Computed values

Crystal  Space group  Theory  Remark  Formation energy [eV per atom]
WMoS2Se2  Cm  PET-OMat-S+D3(BJ) (machine-learned potential)  -  -0.81
SnSiO4  Cmmm  DFT (PBE)  doubtful: it includes the strain energy of another functional's geometry  -1.92